Relaxed structures from a DFT study of Si at the Σ9 (221)[1-10] symmetric tilt grain boundary in bcc W

They can include metastable forms and reference structures, such as a clean host or a free molecule. Learned potentials proposed many of the starting structures, and made any amorphous part.

A periodic cell (SiW147), relaxed in r2SCAN with the first 21 atoms held:
148
Lattice="11.2041 -6.7224 0 2.2408 6.7224 0 0 0 26.5355" pbc="T T T"
W 1.91 5.359 0.005
W 10.333 -1.673 0.232
W 1.039 2.964 0.796
W 5.699 3 0.773
W 7.982 -3.824 0.975
W 3.435 1.227 1.162
W 10.158 -5.342 1.298
W 7.951 1.396 1.281
W 1.156 0.064 1.926
W 5.783 0.05 1.89
W 12.121 0.029 24.604
W 3.322 0.076 24.6
W 5.559 1.39 25.25
W 9.988 1.42 25.211
W 1.021 1.227 25.325
W 9.931 -3.832 25.562
W 7.912 2.999 25.694
W 3.281 2.976 25.755
W 7.577 -1.688 26.28
W 4.79 -1.349 26.514
W 4.476 5.327 26.528
W 10.182 0.084 2.025
W 3.465 -1.504 2.442
W 7.976 -1.499 2.442
W 12.361 -1.507 2.511
W 3.435 3.726 2.739
W 5.703 -2.994 2.824
W 10.155 -3.002 2.939
W 5.674 2.243 3.438
W 7.915 -4.489 3.544
W 1.206 2.242 3.462
W 10.165 -5.967 4.032
W 3.448 0.759 3.959
W 7.915 0.765 4.017
W 5.685 -0.766 4.519
W 3.439 5.942 4.518
W 10.144 -0.754 4.582
W 5.676 4.46 5.032
W 12.395 -2.256 5.062
W 7.903 -2.237 5.072
W 3.434 2.978 5.528
W 10.148 -3.736 5.595
W 7.904 2.987 5.573
W 1.191 1.483 6.089
W 5.667 1.486 6.096
W 10.137 1.502 6.147
W 3.429 -0.018 6.608
W 12.382 -0.01 6.64
W 7.894 -0.001 6.666
W 3.426 5.199 7.137
W 5.659 -1.506 7.175
W 10.13 -1.502 7.185
W 7.886 -2.994 7.747
W 12.38 -3.005 7.684
W 5.66 3.711 7.704
W 10.132 -4.483 8.226
W 3.414 2.219 8.186
W 7.885 2.245 8.249
W 1.172 0.724 8.688
W 5.638 0.743 8.744
W 10.125 0.768 8.768
W 12.364 -0.778 9.246
W 3.416 -0.8 9.255
W 7.884 -0.769 9.312
W 5.647 -2.263 9.846
W 10.116 -2.246 9.805
W 3.408 4.445 9.763
W 1.157 2.981 10.344
W 7.892 -3.726 10.536
W 5.615 2.978 10.464
W 10.185 -5.23 10.788
W 3.337 1.467 10.762
W 7.864 1.482 10.837
W 1.144 -0.133 11.243
W 10.196 -0.057 11.353
W 5.568 -0.047 11.358
W 3.369 -1.389 12.001
W 12.362 -1.402 11.962
W 7.89 -1.224 12.096
W 10.233 -2.966 12.442
W 3.253 3.699 12.415
W 5.574 -3.051 12.512
W 1.205 1.596 13.044
W 9.514 -5.327 13.318
W 4.129 1.349 13.253
Si 6.633 1.353 13.254
W 9.122 1.401 13.28
W 7.942 -2.968 14.034
W 5.525 3.644 14.034
W 12.303 -2.913 14.198
W 5.539 -1.239 14.418
W 10.096 -1.233 14.48
W 3.339 5.298 14.554
W 3.251 -0.072 15.169
W 7.817 -0.014 15.157
W 12.368 -0.072 15.266
W 1.075 1.512 15.739
W 5.538 1.485 15.694
W 10.098 1.535 15.729
W 7.819 3.013 15.983
W 10.061 -3.691 16.122
W 3.318 2.994 16.124
W 7.802 -2.22 16.68
W 5.567 4.474 16.693
W 12.284 -2.218 16.784
W 5.545 -0.757 17.206
W 10.039 -0.737 17.246
W 3.333 5.962 17.285
W 10.046 -5.943 17.819
W 3.317 0.764 17.79
W 7.799 0.786 17.756
W 7.791 -4.453 18.291
W 1.078 2.248 18.325
W 5.557 2.26 18.285
W 5.549 -2.973 18.772
W 10.03 -2.975 18.816
W 3.315 3.737 18.83
W 7.785 -1.474 19.324
W 3.308 -1.489 19.352
W 12.274 -1.496 19.383
W 1.066 0.005 19.913
W 5.545 0.017 19.862
W 10.026 0.014 19.872
W 10.026 -5.216 20.416
W 3.303 1.502 20.423
W 7.777 1.524 20.386
W 7.777 -3.718 20.92
W 1.062 2.996 20.983
W 5.541 3.01 20.957
W 5.539 -2.222 21.433
W 10.014 -2.235 21.466
W 3.299 4.476 21.49
W 7.776 -0.729 21.939
W 3.296 -0.751 21.991
W 12.242 -0.77 22.01
W 5.533 0.795 22.509
W 10.003 0.769 22.489
W 1.044 0.755 22.551
W 10.014 -4.5 23.014
W 7.768 2.269 23.021
W 3.291 2.264 23.073
W 7.77 -2.989 23.572
W 12.221 -3.011 23.735
W 5.539 3.755 23.738
W 5.573 -1.474 23.996
W 9.941 -1.503 24.082
W 3.259 5.214 24.081
W 7.778 0.105 24.528

A periodic cell (SiW147), relaxed in r2SCAN with the first 21 atoms held:
148
Lattice="11.2041 -6.7224 0 2.2408 6.7224 0 0 0 26.5355" pbc="T T T"
W 1.91 5.359 0.005
W 10.333 -1.673 0.232
W 1.039 2.964 0.796
W 5.699 3 0.773
W 7.982 -3.824 0.975
W 3.435 1.227 1.162
W 10.158 -5.342 1.298
W 7.951 1.396 1.281
W 1.156 0.064 1.926
W 5.783 0.05 1.89
W 12.121 0.029 24.604
W 3.322 0.076 24.6
W 5.559 1.39 25.25
W 9.988 1.42 25.211
W 1.021 1.227 25.325
W 9.931 -3.832 25.562
W 7.912 2.999 25.694
W 3.281 2.976 25.755
W 7.577 -1.688 26.28
W 4.79 -1.349 26.514
W 4.476 5.327 26.528
W 10.193 0.083 2.027
W 3.466 -1.498 2.439
W 7.99 -1.499 2.441
W 12.37 -1.505 2.516
W 3.438 3.731 2.743
W 5.713 -2.99 2.815
W 10.17 -3.004 2.943
W 5.679 2.248 3.428
W 7.936 -4.49 3.543
W 1.216 2.248 3.471
W 10.185 -5.963 4.045
W 3.452 0.767 3.957
W 7.931 0.768 4.005
W 5.699 -0.761 4.504
W 3.448 5.955 4.526
W 10.171 -0.753 4.589
W 5.686 4.473 5.02
W 7.932 -2.236 5.064
W 12.412 -2.249 5.078
W 3.444 2.993 5.535
W 7.926 2.991 5.546
W 10.177 -3.732 5.61
W 1.211 1.5 6.12
W 5.68 1.495 6.071
W 10.173 1.501 6.14
W 3.441 0 6.602
W 7.926 -0.005 6.638
W 12.414 0.003 6.672
W 5.683 -1.504 7.137
W 10.172 -1.498 7.203
W 3.441 5.224 7.153
W 7.926 -2.999 7.732
W 12.406 -2.989 7.736
W 5.68 3.732 7.66
W 3.44 2.247 8.205
W 7.918 2.236 8.19
W 10.166 -4.471 8.26
W 5.674 0.739 8.682
W 1.206 0.778 8.755
W 10.157 0.755 8.768
W 3.437 -0.763 9.229
W 7.923 -0.786 9.272
W 12.413 -0.754 9.312
W 5.676 -2.261 9.772
W 3.434 4.502 9.762
W 10.167 -2.254 9.857
W 5.668 2.995 10.322
W 7.897 -3.735 10.485
W 1.218 3.01 10.504
W 7.86 1.482 10.747
W 10.166 -5.229 10.846
W 3.496 1.498 10.801
W 5.644 -0.113 11.263
W 1.296 -0.032 11.366
W 10.108 -0.045 11.363
W 3.43 -1.421 11.95
W 7.875 -1.356 12.016
W 12.417 -1.229 12.083
W 3.507 3.792 12.329
W 5.521 -3.013 12.431
W 10.116 -3.051 12.514
W 5.875 1.635 13.037
W 8.708 1.36 13.223
Si 8.969 -5.35 13.26
W 11.475 -5.344 13.289
W 3.087 1.576 13.451
W 7.793 -3.066 14.017
W 12.431 -2.978 14.058
W 5.469 3.81 14.226
W 10.024 -1.228 14.41
W 5.524 -1.4 14.533
W 3.302 5.394 14.534
W 7.693 -0.055 15.123
W 12.304 -0.014 15.172
W 3.286 -0.1 15.296
W 5.469 1.493 15.71
W 10.015 1.487 15.675
W 1.097 1.517 15.763
W 10.037 -3.706 15.994
W 7.752 2.987 16.052
W 3.29 3.011 16.182
W 7.779 -2.246 16.663
W 12.247 -2.23 16.707
W 5.518 4.49 16.792
W 10.001 -0.759 17.196
W 5.536 -0.772 17.254
W 3.266 5.97 17.289
W 7.767 0.765 17.743
W 10.01 -5.949 17.77
W 3.282 0.759 17.842
W 7.771 -4.466 18.258
W 5.525 2.239 18.313
W 1.04 2.257 18.323
W 5.528 -2.988 18.79
W 10.007 -2.985 18.777
W 3.272 3.739 18.854
W 7.771 -1.49 19.318
W 3.279 -1.498 19.385
W 12.234 -1.494 19.36
W 10.005 0.006 19.847
W 1.028 0.003 19.914
W 5.525 0.008 19.884
W 9.999 -5.219 20.396
W 3.274 1.501 20.445
W 7.765 1.509 20.384
W 7.764 -3.729 20.908
W 1.032 2.994 20.976
W 5.521 3.004 20.977
W 5.525 -2.231 21.441
W 9.996 -2.241 21.453
W 3.271 4.476 21.494
W 7.767 -0.737 21.936
W 3.276 -0.755 22.007
W 12.221 -0.773 21.997
W 5.52 0.789 22.516
W 9.992 0.762 22.481
W 1.025 0.754 22.551
W 9.998 -4.505 23.006
W 7.761 2.262 23.022
W 3.271 2.263 23.08
W 7.764 -2.995 23.569
W 12.207 -3.01 23.728
W 5.528 3.753 23.744
W 5.569 -1.48 23.998
W 9.934 -1.505 24.078
W 3.244 5.213 24.084
W 7.774 0.102 24.526

A periodic cell (SiW147), relaxed in r2SCAN with the first 21 atoms held:
148
Lattice="11.2041 -6.7224 0 2.2408 6.7224 0 0 0 26.5355" pbc="T T T"
W 1.91 5.359 0.005
W 10.333 -1.673 0.232
W 1.039 2.964 0.796
W 5.699 3 0.773
W 7.982 -3.824 0.975
W 3.435 1.227 1.162
W 10.158 -5.342 1.298
W 7.951 1.396 1.281
W 1.156 0.064 1.926
W 5.783 0.05 1.89
W 12.121 0.029 24.604
W 3.322 0.076 24.6
W 5.559 1.39 25.25
W 9.988 1.42 25.211
W 1.021 1.227 25.325
W 9.931 -3.832 25.562
W 7.912 2.999 25.694
W 3.281 2.976 25.755
W 7.577 -1.688 26.28
W 4.79 -1.349 26.514
W 4.476 5.327 26.528
W 10.189 0.087 2.025
W 3.469 -1.496 2.442
W 7.986 -1.494 2.442
W 12.367 -1.501 2.513
W 3.437 3.734 2.74
W 5.711 -2.986 2.819
W 10.165 -2.996 2.943
W 5.68 2.252 3.432
W 7.928 -4.481 3.544
W 1.213 2.253 3.464
W 10.178 -5.955 4.038
W 3.453 0.771 3.955
W 7.926 0.776 4.011
W 5.698 -0.753 4.512
W 3.447 5.961 4.518
W 10.161 -0.743 4.588
W 5.686 4.479 5.023
W 7.923 -2.224 5.071
W 12.405 -2.239 5.071
W 3.444 3.002 5.526
W 10.167 -3.719 5.604
W 7.92 3.001 5.561
W 1.207 1.509 6.101
W 5.68 1.504 6.084
W 10.159 1.516 6.142
W 3.442 0.009 6.597
W 7.917 0.011 6.655
W 12.402 0.014 6.655
W 3.438 5.231 7.141
W 5.674 -1.49 7.156
W 10.152 -1.479 7.201
W 7.91 -2.978 7.745
W 12.394 -2.974 7.714
W 5.677 3.74 7.678
W 10.154 -4.456 8.235
W 3.437 2.253 8.191
W 7.915 2.256 8.223
W 1.2 0.786 8.712
W 5.67 0.761 8.71
W 10.149 0.782 8.768
W 3.433 -0.754 9.225
W 7.886 -0.761 9.306
W 12.386 -0.736 9.286
W 3.426 4.514 9.737
W 5.666 -2.251 9.819
W 10.142 -2.226 9.843
W 1.197 3.029 10.426
W 5.653 3.001 10.361
W 7.899 -3.716 10.527
W 10.178 -5.191 10.805
W 3.436 1.519 10.778
W 7.851 1.486 10.813
W 5.572 -0.086 11.324
W 1.263 -0.048 11.284
W 10.11 -0.023 11.361
W 3.407 -1.431 11.956
W 12.397 -1.223 12.048
W 7.819 -1.24 12.11
W 3.417 3.817 12.318
W 5.544 -3.085 12.481
W 10.197 -2.97 12.485
W 9.084 -5.309 13.236
W 0.474 1.351 13.245
W 6.309 1.392 13.231
Si 8.833 1.301 13.264
W 3.336 1.612 13.479
W 7.773 -3.052 14.006
W 12.44 -2.978 14.057
W 5.454 3.716 14.129
W 10.073 -1.213 14.406
W 5.534 -1.38 14.508
W 3.323 5.318 14.564
W 7.718 -0.042 15.145
W 12.35 -0.063 15.18
W 3.282 -0.124 15.278
W 5.48 1.472 15.739
W 10.021 1.482 15.676
W 1.122 1.497 15.754
W 10.046 -3.728 15.986
W 7.762 2.983 16.045
W 3.301 2.986 16.184
W 7.794 -2.259 16.659
W 12.255 -2.251 16.72
W 5.537 4.455 16.763
W 5.546 -0.79 17.247
W 10.025 -0.771 17.202
W 3.288 5.945 17.292
W 10.015 -5.958 17.766
W 3.29 0.732 17.838
W 7.769 0.748 17.751
W 7.773 -4.48 18.258
W 1.048 2.241 18.316
W 5.528 2.227 18.321
W 5.537 -3.004 18.787
W 10.013 -2.998 18.778
W 3.283 3.723 18.856
W 7.779 -1.503 19.317
W 3.288 -1.513 19.38
W 12.244 -1.508 19.363
W 10.011 -0.004 19.846
W 1.035 -0.009 19.912
W 5.529 -0.007 19.884
W 10.005 -5.23 20.392
W 3.278 1.489 20.443
W 7.769 1.497 20.386
W 7.768 -3.738 20.909
W 1.037 2.984 20.974
W 5.527 2.994 20.975
W 5.529 -2.241 21.44
W 10.001 -2.251 21.453
W 3.277 4.467 21.494
W 7.77 -0.745 21.937
W 3.279 -0.764 22.004
W 12.223 -0.78 21.998
W 5.523 0.783 22.516
W 9.995 0.755 22.48
W 1.028 0.748 22.55
W 10.002 -4.51 23.005
W 7.764 2.257 23.022
W 3.276 2.258 23.079
W 7.767 -3 23.57
W 12.21 -3.013 23.73
W 5.531 3.75 23.743
W 5.571 -1.483 23.998
W 9.936 -1.509 24.077
W 3.246 5.21 24.083
W 7.776 0.099 24.526

A periodic cell (SiW147), relaxed in r2SCAN with the first 21 atoms held:
148
Lattice="11.2041 -6.7224 0 2.2408 6.7224 0 0 0 26.5355" pbc="T T T"
W 1.91 5.359 0.005
W 10.333 -1.673 0.232
W 1.039 2.964 0.796
W 5.699 3 0.773
W 7.982 -3.824 0.975
W 3.435 1.227 1.162
W 10.158 -5.342 1.298
W 7.951 1.396 1.281
W 1.156 0.064 1.926
W 5.783 0.05 1.89
W 12.121 0.029 24.604
W 3.322 0.076 24.6
W 5.559 1.39 25.25
W 9.988 1.42 25.211
W 1.021 1.227 25.325
W 9.931 -3.832 25.562
W 7.912 2.999 25.694
W 3.281 2.976 25.755
W 7.577 -1.688 26.28
W 4.79 -1.349 26.514
W 4.476 5.327 26.528
W 10.193 0.079 2.025
W 3.466 -1.505 2.44
W 7.99 -1.505 2.441
W 12.37 -1.513 2.514
W 3.438 3.722 2.74
W 5.713 -2.999 2.814
W 10.169 -3.013 2.94
W 5.679 2.238 3.431
W 7.934 -4.5 3.541
W 1.217 2.236 3.47
W 10.184 -5.978 4.041
W 3.453 0.752 3.958
W 7.931 0.754 4.005
W 5.697 -0.776 4.504
W 3.45 5.935 4.523
W 10.17 -0.77 4.585
W 5.686 4.452 5.021
W 7.93 -2.252 5.062
W 12.414 -2.268 5.073
W 3.445 2.97 5.537
W 7.925 2.973 5.549
W 10.175 -3.753 5.605
W 1.212 1.472 6.112
W 5.682 1.47 6.078
W 10.169 1.481 6.135
W 3.442 -0.028 6.606
W 7.924 -0.026 6.641
W 12.415 -0.027 6.661
W 5.683 -1.528 7.144
W 10.168 -1.522 7.195
W 3.444 5.193 7.155
W 7.923 -3.024 7.729
W 12.408 -3.024 7.723
W 5.677 3.702 7.665
W 10.168 -4.505 8.24
W 3.44 2.209 8.203
W 7.918 2.213 8.2
W 1.211 0.727 8.739
W 5.67 0.707 8.706
W 10.164 0.728 8.752
W 3.445 -0.796 9.239
W 7.908 -0.805 9.278
W 12.412 -0.796 9.302
W 5.678 -2.274 9.782
W 10.166 -2.292 9.828
W 3.421 4.431 9.794
W 5.659 2.949 10.312
W 7.909 -3.777 10.492
W 1.216 2.962 10.459
W 10.188 -5.256 10.817
W 3.469 1.453 10.817
W 7.871 1.461 10.752
W 1.283 -0.132 11.344
W 10.114 -0.1 11.339
W 5.63 -0.071 11.369
W 3.425 -1.537 11.899
W 7.868 -1.402 11.979
W 12.426 -1.274 12.085
W 5.572 -2.979 12.446
W 10.184 -3.005 12.504
W 3.462 3.631 12.502
W 5.788 1.933 12.971
W 11.546 -5.389 13.253
W 8.966 -5.341 13.25
W 8.644 1.357 13.259
W 3.092 1.135 13.408
W 7.783 -2.993 14.05
W 1.257 3.692 14.062
W 5.541 4.059 14.289
W 10.013 -1.226 14.423
W 5.471 -1.235 14.469
W 3.38 5.5 14.504
W 12.307 -0.064 15.173
W 7.689 -0.01 15.174
Si 3.325 -0.038 15.538
W 10.003 1.516 15.697
W 5.475 1.579 15.685
W 1.124 1.528 15.764
W 10.045 -3.714 15.983
W 7.758 3.034 16.041
W 3.301 3.057 16.139
W 7.767 -2.21 16.672
W 12.256 -2.222 16.714
W 5.525 4.534 16.834
W 5.502 -0.703 17.247
W 10.01 -0.744 17.208
W 3.294 6.009 17.28
W 10.012 -5.926 17.765
W 7.76 0.8 17.752
W 3.291 0.814 17.885
W 7.768 -4.44 18.264
W 1.042 2.29 18.318
W 5.529 2.279 18.311
W 5.529 -2.957 18.793
W 10.006 -2.965 18.775
W 3.277 3.77 18.859
W 7.76 -1.463 19.311
W 3.278 -1.47 19.408
W 12.245 -1.467 19.354
W 10.005 0.026 19.846
W 1.028 0.029 19.919
W 5.529 0.032 19.894
W 10 -5.198 20.394
W 7.761 1.535 20.385
W 3.277 1.532 20.457
W 7.763 -3.709 20.907
W 1.033 3.015 20.975
W 5.522 3.026 20.982
W 5.527 -2.212 21.443
W 9.995 -2.224 21.448
W 3.269 4.495 21.499
W 7.769 -0.723 21.937
W 12.219 -0.757 21.994
W 3.276 -0.737 22.012
W 5.522 0.803 22.52
W 9.992 0.775 22.479
W 1.026 0.77 22.55
W 9.999 -4.494 23.005
W 7.763 2.274 23.025
W 3.272 2.277 23.086
W 7.766 -2.984 23.569
W 12.205 -2.999 23.73
W 5.53 3.765 23.747
W 5.57 -1.47 24
W 9.935 -1.498 24.079
W 3.243 5.223 24.085
W 7.777 0.106 24.528

A periodic cell (SiW147), relaxed in r2SCAN with the first 21 atoms held:
148
Lattice="11.2041 -6.7224 0 2.2408 6.7224 0 0 0 26.5355" pbc="T T T"
W 1.91 5.359 0.005
W 10.333 -1.673 0.232
W 1.039 2.964 0.796
W 5.699 3 0.773
W 7.982 -3.824 0.975
W 3.435 1.227 1.162
W 10.158 -5.342 1.298
W 7.951 1.396 1.281
W 1.156 0.064 1.926
W 5.783 0.05 1.89
W 12.121 0.029 24.604
W 3.322 0.076 24.6
W 5.559 1.39 25.25
W 9.988 1.42 25.211
W 1.021 1.227 25.325
W 9.931 -3.832 25.562
W 7.912 2.999 25.694
W 3.281 2.976 25.755
W 7.577 -1.688 26.28
W 4.79 -1.349 26.514
W 4.476 5.327 26.528
W 10.189 0.081 2.027
W 3.462 -1.501 2.44
W 7.986 -1.502 2.442
W 12.367 -1.508 2.516
W 3.433 3.728 2.745
W 5.707 -2.993 2.814
W 10.165 -3.007 2.944
W 5.672 2.246 3.429
W 7.929 -4.494 3.543
W 1.209 2.243 3.472
W 10.179 -5.968 4.045
W 3.445 0.762 3.958
W 7.924 0.763 4.006
W 5.69 -0.767 4.503
W 3.441 5.947 4.529
W 10.163 -0.759 4.588
W 5.676 4.467 5.024
W 12.403 -2.255 5.079
W 7.921 -2.242 5.063
W 3.433 2.986 5.537
W 7.915 2.984 5.547
W 10.167 -3.74 5.611
W 1.201 1.492 6.119
W 5.669 1.489 6.071
W 10.161 1.492 6.142
W 3.428 -0.009 6.603
W 7.912 -0.013 6.638
W 12.403 -0.008 6.673
W 5.667 -1.515 7.138
W 10.157 -1.509 7.2
W 3.424 5.215 7.16
W 7.907 -3.01 7.73
W 12.395 -3.001 7.74
W 5.659 3.725 7.667
W 3.428 2.24 8.205
W 7.9 2.225 8.199
W 10.157 -4.483 8.258
W 5.654 0.732 8.68
W 10.146 0.746 8.767
W 1.196 0.761 8.75
W 3.403 -0.773 9.237
W 7.903 -0.8 9.264
W 12.385 -0.771 9.315
W 5.646 -2.271 9.761
W 10.146 -2.273 9.844
W 3.413 4.483 9.804
W 5.645 2.993 10.347
W 7.874 -3.762 10.488
W 1.203 3.003 10.51
W 10.147 -5.244 10.842
W 3.47 1.499 10.785
W 7.824 1.471 10.763
W 5.637 -0.124 11.236
W 10.074 -0.088 11.358
W 1.233 -0.02 11.354
W 3.392 -1.364 11.979
W 7.859 -1.406 11.983
W 12.366 -1.245 12.1
W 5.5 -2.993 12.412
W 3.527 3.731 12.442
W 10.125 -3.039 12.513
W 5.634 1.592 13.046
Si 11.33 -5.395 13.25
W 8.485 1.344 13.283
W 2.635 1.396 13.281
W 11.082 1.399 13.281
W 12.373 -3.045 14.015
W 7.721 -3.01 14.055
W 5.603 3.806 14.19
W 10.022 -1.242 14.428
W 3.389 5.481 14.454
W 5.563 -1.407 14.564
W 7.724 -0.077 15.219
W 3.4 -0.042 15.219
W 12.299 -0.037 15.152
W 1.113 1.509 15.696
W 5.55 1.527 15.744
W 9.999 1.495 15.727
W 10.036 -3.725 15.996
W 3.321 3.032 16.099
W 7.785 3.006 16.137
W 7.799 -2.248 16.71
W 12.276 -2.235 16.668
W 5.543 4.518 16.773
W 10.037 -0.769 17.217
W 3.312 5.988 17.239
W 5.548 -0.747 17.284
W 10.027 -5.948 17.755
W 3.295 0.793 17.81
W 7.781 0.766 17.8
W 7.789 -4.471 18.294
W 1.055 2.266 18.29
W 5.533 2.263 18.319
W 5.539 -2.976 18.817
W 10.032 -2.987 18.78
W 3.289 3.753 18.821
W 7.786 -1.488 19.342
W 12.263 -1.488 19.342
W 3.288 -1.48 19.373
W 1.045 0.014 19.89
W 5.528 0.02 19.897
W 10.027 0.004 19.861
W 10.021 -5.218 20.397
W 3.281 1.514 20.425
W 7.77 1.515 20.404
W 7.777 -3.726 20.922
W 1.048 3 20.96
W 5.526 3.018 20.977
W 5.53 -2.222 21.45
W 10.014 -2.239 21.455
W 3.28 4.484 21.483
W 7.775 -0.734 21.947
W 12.236 -0.77 21.99
W 3.279 -0.745 22.002
W 1.035 0.76 22.542
W 5.522 0.796 22.52
W 10.002 0.764 22.487
W 10.011 -4.503 23.005
W 7.766 2.266 23.03
W 3.276 2.269 23.074
W 7.771 -2.992 23.575
W 12.216 -3.008 23.725
W 5.531 3.758 23.741
W 5.57 -1.475 24.001
W 9.943 -1.506 24.079
W 3.249 5.217 24.08
W 7.778 0.104 24.531

A periodic cell (SiW147), relaxed in r2SCAN with the first 21 atoms held:
148
Lattice="11.2041 -6.7224 0 2.2408 6.7224 0 0 0 26.5355" pbc="T T T"
W 1.91 5.359 0.005
W 10.333 -1.673 0.232
W 1.039 2.964 0.796
W 5.699 3 0.773
W 7.982 -3.824 0.975
W 3.435 1.227 1.162
W 10.158 -5.342 1.298
W 7.951 1.396 1.281
W 1.156 0.064 1.926
W 5.783 0.05 1.89
W 12.121 0.029 24.604
W 3.322 0.076 24.6
W 5.559 1.39 25.25
W 9.988 1.42 25.211
W 1.021 1.227 25.325
W 9.931 -3.832 25.562
W 7.912 2.999 25.694
W 3.281 2.976 25.755
W 7.577 -1.688 26.28
W 4.79 -1.349 26.514
W 4.476 5.327 26.528
W 10.193 0.091 2.026
W 3.468 -1.487 2.439
W 7.993 -1.489 2.442
W 12.371 -1.493 2.515
W 3.439 3.747 2.743
W 5.717 -2.979 2.815
W 10.171 -2.989 2.945
W 5.683 2.266 3.422
W 7.938 -4.476 3.544
W 1.217 2.264 3.47
W 10.186 -5.944 4.047
W 3.456 0.787 3.957
W 7.934 0.783 4.005
W 5.702 -0.742 4.502
W 3.452 5.978 4.525
W 10.174 -0.736 4.591
W 5.69 4.5 5.021
W 7.935 -2.216 5.067
W 12.415 -2.223 5.082
W 3.449 3.024 5.53
W 7.93 3.017 5.548
W 10.178 -3.708 5.616
W 1.216 1.532 6.12
W 5.686 1.536 6.051
W 10.172 1.528 6.146
W 3.447 0.035 6.597
W 7.93 0.022 6.634
W 12.417 0.031 6.67
W 5.686 -1.477 7.134
W 10.161 -1.465 7.209
W 3.46 5.269 7.153
W 7.919 -2.971 7.741
W 12.412 -2.953 7.732
W 5.691 3.777 7.662
W 3.447 2.297 8.204
W 7.924 2.276 8.195
W 10.168 -4.439 8.259
W 5.675 0.812 8.61
W 1.226 0.821 8.752
W 10.159 0.791 8.777
W 3.496 -0.698 9.263
W 7.886 -0.75 9.281
W 12.405 -0.717 9.305
W 3.459 4.571 9.718
W 5.667 -2.236 9.805
W 10.15 -2.237 9.833
W 5.684 3.059 10.364
W 1.233 3.044 10.496
W 7.866 -3.718 10.562
W 7.841 1.501 10.746
W 10.181 -5.196 10.831
W 3.517 1.596 10.813
Si 5.66 0.018 10.934
W 1.373 0.008 11.35
W 10.058 -0.09 11.366
W 3.66 -1.161 12.134
W 7.701 -1.245 12.064
W 12.405 -1.194 12.072
W 3.495 4.032 12.238
W 5.44 -3.143 12.491
W 10.132 -2.978 12.476
W 5.862 1.12 13.105
W 11.51 -5.365 13.256
W 8.956 -5.346 13.26
W 8.609 1.306 13.271
W 3.145 1.925 13.537
W 7.742 -3.015 13.997
W 5.46 3.643 14.045
W 12.359 -2.978 14.053
W 10.018 -1.269 14.429
W 5.496 -1.496 14.582
W 3.311 5.258 14.576
W 3.292 -0.1 15.121
W 7.673 -0.13 15.171
W 12.31 -0.1 15.189
W 5.468 1.448 15.7
W 9.989 1.455 15.703
W 1.081 1.458 15.759
W 10.012 -3.774 16.008
W 7.736 2.925 16.077
W 3.284 2.956 16.191
W 7.771 -2.305 16.693
W 12.23 -2.288 16.728
W 5.521 4.437 16.73
W 5.503 -0.806 17.246
W 9.994 -0.806 17.219
W 3.288 5.921 17.265
W 9.998 -5.996 17.78
W 3.276 0.704 17.801
W 7.748 0.721 17.769
W 7.758 -4.511 18.281
W 1.036 2.21 18.318
W 5.508 2.204 18.308
W 5.512 -3.024 18.794
W 10.001 -3.03 18.791
W 3.269 3.698 18.847
W 7.755 -1.525 19.328
W 3.271 -1.532 19.366
W 12.234 -1.531 19.362
W 1.026 -0.032 19.901
W 5.511 -0.025 19.882
W 9.998 -0.031 19.859
W 9.997 -5.254 20.401
W 3.267 1.468 20.431
W 7.753 1.479 20.393
W 7.756 -3.756 20.914
W 1.03 2.965 20.973
W 5.513 2.978 20.966
W 5.514 -2.255 21.443
W 9.992 -2.267 21.458
W 3.268 4.451 21.492
W 7.759 -0.76 21.942
W 3.268 -0.777 22.001
W 12.219 -0.796 22
W 1.023 0.735 22.55
W 9.987 0.742 22.485
W 5.514 0.772 22.515
W 9.996 -4.52 23.007
W 7.755 2.248 23.022
W 3.27 2.248 23.075
W 7.761 -3.008 23.573
W 12.206 -3.022 23.731
W 5.524 3.743 23.745
W 5.565 -1.488 23.999
W 9.932 -1.514 24.079
W 3.243 5.204 24.082
W 7.772 0.096 24.528
